First-principles data

r2SCAN run on AlHI (space group Immm) (remark: doubtful: it relaxed to a cell whose proportions differ from the given one's by over 8%) finished: frequency of the lowest Γ-point optical mode (negative values denote imaginary frequencies) = -53.12 cm⁻¹, relative permittivity ε_r (electronic contribution, averaged over directions) = 6.219, directionally averaged long-wavelength refractive index = 2.494
PET-MAD-S 1.6 (machine-learned potential) run on CsBeAs (space group C2/m) finished: frequency of the lowest Γ-point optical mode (negative values denote imaginary frequencies) = 33.60 cm⁻¹
HSE06 run on BiTa2K3O9 (space group P-3m1), +0.75% biaxial strain in the (0001) plane finished: frequency of the lowest Γ-point optical mode (negative values denote imaginary frequencies) = 129.6 cm⁻¹
PBEsol run on Mg2Ba2P2O (space group I4/mmm) finished: frequency of the lowest Γ-point optical mode (negative values denote imaginary frequencies) = 75.37 cm⁻¹
PBEsol run on Zr3GeO8 (space group I-42m), -2% biaxial strain in the (110) plane finished: frequency of the lowest Γ-point optical mode (negative values denote imaginary frequencies) = 125.1 cm⁻¹, relative permittivity ε_r (electronic contribution, averaged over directions) = 5.261, directionally averaged long-wavelength refractive index = 2.294
r2SCAN run on AgCuAl2O4 (space group P-6m2), -0.5% biaxial strain in the (0001) plane finished: frequency of the lowest Γ-point optical mode (negative values denote imaginary frequencies) = 62.52 cm⁻¹, orientation-averaged phonon thermal conductivity at room temperature = 43.45 W/m·K, phonon thermal conductivity perpendicular to the c-axis at room temperature = 48.89 W/m·K, lattice thermal conductivity in the c direction at room temperature = 32.56 W/m·K, average κ_L at room temperature (isotopically pure) = 43.99 W/m·K
GFN1-xTB (tight binding) run on Sn3Si2Ge (space group Imm2), -1.5% biaxial strain in the (001) plane finished: frequency of the lowest Γ-point optical mode (negative values denote imaginary frequencies) = 21.30 cm⁻¹
r2SCAN run on GaNiTa (space group F-43m), -1% biaxial strain in the (001) plane finished: frequency of the lowest Γ-point optical mode (negative values denote imaginary frequencies) = 198.8 cm⁻¹
PET-OMAD-S (machine-learned potential) run on L12 TaRh3 (space group Pm-3m), -3.6% uniaxial strain along [110], other dimensions held finished: frequency of the lowest Γ-point optical mode (negative values denote imaginary frequencies) = 138.4 cm⁻¹
PET-MAD-S 1.6 (machine-learned potential) run on InN, -2.4% uniaxial strain along [11-20], other dimensions held finished: frequency of the lowest Γ-point optical mode (negative values denote imaginary frequencies) = 82.70 cm⁻¹
MACE-MPA-0+D3(BJ) (machine-learned potential) run on Zn4CdS2Se3 (space group R3m) finished: frequency of the lowest Γ-point optical mode (negative values denote imaginary frequencies) = 29.69 cm⁻¹
PBEsol run on In2Zn2RhPdTi2 (space group P-4m2) finished: frequency of the lowest Γ-point optical mode (negative values denote imaginary frequencies) = -32.56 cm⁻¹